Calculated properties

[r2SCAN+rVV10] α-cristobalite SiO2(101) surface with 4.9 single silanol groups per nm², band of the Si-O stretch of O bonded to Hf and Si (mixed with the Hf-O stretch of O bonded to Hf and Si; one mode per cell) at the reacting site before the step O-HfCl3* + H2O2 → O-HfCl2(OOH)* + HCl (earlier: HfCl4 binds at O-H and loses Cl as HCl), lateral cell size 1.6 nm² (remark: such values missed their lab check in r2SCAN+rVV10): harmonic frequency = 1029 cm-1, vibrational wavenumber in the harmonic approximation with hydrogen exchanged for deuterium = 1032 cm-1